Simulation summary

Compound & Space group & Method & Result & experiment \\
\hline
GeMoO$_2$ & P2/c & r²SCAN+U & ρ 6.15 g/cm^3; formation energy ΔE$_{cp}$ relative to the most competing phases 210 meV/atom; DOS(E$_F$) 0.14 per eV per atom & - \\
Rh$_2$Be$_2$Zn & P4/mbm & r²SCAN & ρ 8.69 g/cm^3; formation energy ΔE$_{cp}$ relative to the most competing phases -3 meV/atom; cohesive energy E$_c$ 4.60 eV per atom; DOS(E$_F$) 0.20 per eV per atom & - \\
Hg2CdZnS4 & I-42m & r²SCAN+rVV10 & ρ 6.19 g/cm^3; formation energy ΔE$_{cp}$ relative to the most competing phases 29 meV/atom; cohesive energy E$_c$ 2.63 eV per atom & - \\
Sc3Mg3In2 & P4/mmm & r²SCAN+rVV10 & ρ 4.05 g/cm^3; formation energy ΔE$_{cp}$ relative to the most competing phases 37 meV/atom; cohesive energy E$_c$ 3.22 eV per atom; DOS(E$_F$) 0.51 per eV per atom & - \\
HoCuAl & P$\bar{6}$2m & r²SCAN & ρ 7.61 g/cm^3; formation energy ΔE$_{cp}$ relative to the most competing phases -56 meV/atom; DOS(E$_F$) 0.59 per eV per atom & - \\
CoAl$_5$ & I4/mcm & GGA-PBEsol & ρ 3.52 g/cm^3; formation energy ΔE$_{cp}$ relative to the most competing phases 41 meV/atom; DOS(E$_F$) 0.30 per eV per atom & - \\
Na$_2$Cu$_3$O$_6$ & C2/m & r²SCAN & ρ 4.28 g/cm^3; cohesive energy E$_c$ 3.69 eV per atom; DOS(E$_F$) 0.229 per eV per atom & - \\
Ti3VC4 & Cmmm & r²SCAN & ρ 5.14 g/cm^3; formation energy ΔE$_{cp}$ relative to the most competing phases 14 meV/atom; cohesive energy E$_c$ 7.01 eV per atom; DOS(E$_F$) 0.29 per eV per atom & - \\
AgBiTe2 & R-3m & r²SCAN+rVV10 & ρ 8.18 g/cm^3; formation energy ΔE$_{cp}$ relative to the most competing phases 13 meV/atom; cohesive energy E$_c$ 2.87 eV per atom; DOS(E$_F$) 0.04 per eV per atom & AgBiTe2 (phase not stated): density 8.14 g/cm³ (X-ray density) \\
SbAs$_2$Se$_6$ & C2/c & r²SCAN & ρ 5.19 g/cm^3; formation energy ΔE$_{cp}$ relative to the most competing phases 122 meV/atom; cohesive energy E$_c$ 2.64 eV per atom; DOS(E$_F$) 0.32 per eV per atom & - \\
HfBeBi & Cmcm & r²SCAN+rVV10 & ρ 10.56 g/cm^3; formation energy ΔE$_{cp}$ relative to the most competing phases -28 meV/atom; cohesive energy E$_c$ 4.66 eV per atom; DOS(E$_F$) 0.32 per eV per atom & - \\
TiGe$_2$O$_6$ & C2/c & r²SCAN & ρ 4.15 g/cm^3; formation energy ΔE$_{cp}$ relative to the most competing phases 51 meV/atom; cohesive energy E$_c$ 5.55 eV per atom & - \\
CaMg8Zn15S24 & P1 & r²SCAN & ρ 3.27 g/cm^3; formation energy ΔE$_{cp}$ relative to the most competing phases 40 meV/atom; cohesive energy E$_c$ 3.50 eV per atom & - \\
KLi$_3$Fe(C$_2$O$_4$)$_3$ & R$\bar{3}$c & r²SCAN+U & ρ 2.24 g/cm^3; formation energy ΔE$_{cp}$ relative to the most competing phases 61 meV/atom & - \\
Y$_4$AsS$_3$ & I4/mmm & r²SCAN & ρ 4.96 g/cm^3; formation energy ΔE$_{cp}$ relative to the most competing phases -1 meV/atom; cohesive energy E$_c$ 5.70 eV per atom; DOS(E$_F$) 0.41 per eV per atom & - \\
zirconium dialuminide & Fd$\bar{3}$m & r²SCAN & ρ 4.57 g/cm^3; formation energy ΔE$_{cp}$ relative to the most competing phases -53 meV/atom; cohesive energy E$_c$ 4.90 eV per atom; DOS(E$_F$) 0.21 per eV per atom & ZrAl2 (C14, MgZn2 type Laves phase, P63/mmc): density 4.56 g/cm³ (calculated from X-ray cell) \\
Tl$_2$Ti$_2$O$_7$ & Fd$\bar{3}$m & r²SCAN & ρ 7.87 g/cm^3; formation energy ΔE$_{cp}$ relative to the most competing phases 85 meV/atom; cohesive energy E$_c$ 5.13 eV per atom; DOS(E$_F$) 0.03 per eV per atom & - \\
Mg4In5Ga & P-1 & r²SCAN+rVV10 & ρ 5.53 g/cm^3; formation energy ΔE$_{cp}$ relative to the most competing phases 36 meV/atom; cohesive energy E$_c$ 2.44 eV per atom; DOS(E$_F$) 0.36 per eV per atom & - \\
Gd$_{15}$AcBi$_{16}$O$_{48}$ & R3 & r²SCAN & ρ 8.69 g/cm^3; formation energy ΔE$_{cp}$ relative to the most competing phases 84 meV/atom; cohesive energy E$_c$ 5.41 eV per atom & - \\
Cd$_4$B$_6$O$_{13}$ & I$\bar{4}$3m & r²SCAN & ρ 5.04 g/cm^3; formation energy ΔE$_{cp}$ relative to the most competing phases 24 meV/atom; cohesive energy E$_c$ 5.56 eV per atom & - \\
BaIn$_2$O$_4$ & P6$_3$22 & r²SCAN & ρ 5.30 g/cm^3; formation energy ΔE$_{cp}$ relative to the most competing phases 223 meV/atom; cohesive energy E$_c$ 4.55 eV per atom & - \\
TiAuAl & P63/mmc & r²SCAN & ρ 9.19 g/cm^3; formation energy ΔE$_{cp}$ relative to the most competing phases -34 meV/atom; cohesive energy E$_c$ 4.44 eV per atom; DOS(E$_F$) 0.57 per eV per atom & - \\
Zn$_{15}$PtO$_{16}$ & Cm & r²SCANh & ρ 6.26 g/cm^3; formation energy ΔE$_{cp}$ relative to the most competing phases 94 meV/atom & - \\
CaGdMg2 & P4/mmm & r²SCAN+rVV10 & ρ 3.47 g/cm^3; formation energy ΔE$_{cp}$ relative to the most competing phases 18 meV/atom; cohesive energy E$_c$ 2.62 eV per atom; DOS(E$_F$) 0.76 per eV per atom & - \\
MgBe$_4$Te$_5$ & P3m1 & r²SCAN+rVV10 & ρ 4.76 g/cm^3; formation energy ΔE$_{cp}$ relative to the most competing phases 59 meV/atom; cohesive energy E$_c$ 3.50 eV per atom & - \\
Ba2PbB6O12 & R-3 & r²SCAN & ρ 4.36 g/cm^3; formation energy ΔE$_{cp}$ relative to the most competing phases 10 meV/atom; cohesive energy E$_c$ 6.40 eV per atom & - \\
CaNiAl$_4$ & Cmcm & r²SCAN & ρ 3.28 g/cm^3; cohesive energy E$_c$ 3.95 eV per atom; DOS(E$_F$) 0.299 per eV per atom & - \\
Zr5Ge2Sb2 & Cmce & r²SCAN & ρ 7.29 g/cm^3; formation energy ΔE$_{cp}$ relative to the most competing phases 3 meV/atom; cohesive energy E$_c$ 5.49 eV per atom; DOS(E$_F$) 0.39 per eV per atom & - \\
rhombohedral BiAlO$_3$ & R3c & r²SCAN & ρ 8.47 g/cm^3; formation energy ΔE$_{cp}$ relative to the most competing phases 53 meV/atom; cohesive energy E$_c$ 5.14 eV per atom & density 8.201 g/cm³ (perovskite, from unit-cell volume) \\
NaCuAu & P4/nmm & r²SCAN+rVV10 & ρ 8.38 g/cm^3; cohesive energy E$_c$ 3.03 eV per atom; DOS(E$_F$) 0.353 per eV per atom & - \\
Rb$_6$PdGe$_2$ & R$\bar{3}$m & GGA-PBEsol & ρ 3.57 g/cm^3; DOS(E$_F$) 0.33 per eV per atom & - \\
Tl$_2$Ag$_2$TiS$_4$ & P4$_2$/mcm & r²SCAN+rVV10 & ρ 5.98 g/cm^3; formation energy ΔE$_{cp}$ relative to the most competing phases -14 meV/atom; cohesive energy E$_c$ 3.86 eV per atom & - \\